Calculated properties

compound, symmetry, system, theory, remark, result
2H-tungsten ditelluride, -, -0.75% (0001) biaxial strain, PBE0@PBE, -, computed smallest direct gap 2.267 eV
TiCoNi2Al2, Amm2, -1.6% uniaxial strain along [010], PBEsol, -, volume per atom 12.2 Å³/atom
PbSiGe2, P-4m2, fixed SnSiGe2 cell, PBE, -, elastic stiffness c44 37.30 GPa
Sr2ScTaO6, P4/mmm, -, MACE-MPA-0 (machine-learned potential), -, volume per atom 13.7 Å³/atom
Sr3Co8C6, Fmmm, -, PBE, -, net magnetization 0.19 μB per atom
TiTa2Si6, C222, "ε_[010] = -2%, uniaxial", LDA, -, "mean density of states in a window of roughly ±0.2 eV centred on EF 0.223 states/eV per atom; energy relative to the unstrained structure 6.877 meV/atom; σ (uniaxial, tension positive) -8.234 GPa"
CdSnO2, P4mm, -, SevenNet-l3i5 (machine-learned potential), doubtful: it includes the strain energy of another functional's geometry, formation enthalpy -0.99 eV/atom
BaHgF4, R-3m, -, PET-MAD-S 1.6 (machine-learned potential), without LO-TO splitting, highest-frequency Γ mode without LO–TO splitting 313 cm-1
Zr2FeSe2S2, Cm, -0.5% (001) biaxial strain, LDA, -, net magnetization 0.29 μB per atom
NbW2MoS8, P3m1, -, GFN1-xTB (tight binding), -, mean density of states in a window of roughly ±0.4 eV centred on EF 0.255 states/eV per atom; G_VRH 21.97 GPa; Hill-averaged Young's modulus 58.57 GPa; elastic stiffness c11 166.9 GPa; elastic stiffness c12 40.07 GPa; elastic stiffness c13 13.92 GPa
ordered Si0.5Ge0.5, P2_1/m, +2% (001) biaxial strain, PBEsol, -, lowest zone-center optical phonon frequency (negative if imaginary) 80.75 cm-1
nickel phosphorus trisulfide, C2/m, sheared by +6.75% between the [100] and [010] axes, PBE+D3(BJ), "doubtful: the k-points may have missed a band edge, or a crossing of bands", me* 1.29 mₑ
Pb2SnTiO6, P4mm, +1% (001) biaxial strain, PBEsol, -, ε⊥ (normal to the (001) plane) -1.183 %
Y3ScIn4Ga4N12, P3m1, -, PET-MAD-S 1.6 (machine-learned potential), without LO-TO splitting, highest-frequency Γ mode without LO–TO splitting 632 cm-1
silica, Cc, -, PBE+D3(BJ), doubtful, harmonic mean of the directional hole effective masses 2.532 mₑ
molybdenum dioxide, -, "free-standing 2D crystal, biaxially strained in plane by +1%", PBE, -, IP 6.56 eV
Zn4As3, R-3m, -, PET-OMat-S (machine-learned potential), doubtful: it relaxed to a cell whose proportions differ from the given one's by over 8%, formation enthalpy 0.10 eV/atom
TiV2NbO8, Pm, "ε_[001] = +1.5%, uniaxial", LDA, -, net magnetization 0.21 μB per atom
Mg2PbSe2S, Cmc2_1, -, MS2, -, harmonic mean of the directional hole effective masses 1.209 mₑ
WSSe, Cm, -0.8% (100) biaxial strain, PBE+D3(BJ), -, a-axis lattice constant 25.65 Å; cell length b 3.191 Å; cell parameter along the c axis 5.523 Å; density 8.872 g cm⁻³; mean NN distance 2.445 Å; minimum first-shell coordination distance d_min of W 2.400 Å
VSnSe4, P3m1, -, PBE+D3(BJ), -, net magnetization 0.18 μB per atom
double perovskite Ba2CaIrO6, -, -, PBEsol, not the ground state, highest spin moment of any atom 1.288 Bohr magnetons
Ba2ZrTiO6, Fm-3m, "ε_[111] = -1.5%, uniaxial", r2SCAN, -, "energy relative to the unstrained structure 2.822 meV/atom; σ (uniaxial, tension positive) -4.117 GPa"
tetragonal LaC2, I4/mmm, +1.6% uniaxial strain along [001], PBEsol, -, lowest zone-center optical phonon frequency (negative if imaginary) 295.9 cm-1